Calculated properties

r²SCAN+rVV10 gives monoclinic Br6IrSb in C2 a hole mass along an axis tilted 12° from [101] of 1.2 m0, a hole mass along an axis tilted 14° from [10−1] of 2.2 m0 and a b-axis hole mass mh,b of 2.7 m0.